Computed values

CsH2N (P21/m) / AM05 / ε(0) 12.8
Rb2ZrCl6 (R-3) / DFT (PBEsol) / ε(0) 9.0